DFT results

At the r2SCAN+SOC level, the (11-20) facet of Al2ScYN4 (R3m, #160) (4.7 Å thick film) shows an E_surf of 2.4 J/m2.

According to r2SCAN+D3(BJ), AlICl6 (P2_1, #4) has a unit-cell edge length a of 6.084 Å, a length of lattice vector b of 10.92 Å and a c of 7.021 Å.

At the DFT-PBEsol level, B at the C position (BC) (next to 3 Hf and 3 Zr) in Zr3Hf2C2N3 (R3m, #160) (substituted fraction x = 1/8) (remark: doubtful) shows an energy of substitution of 1.2 eV.

According to DFT-HSE06, InGa2ScO6 (C2/c, #15) has a calculated band gap of 4.1 eV.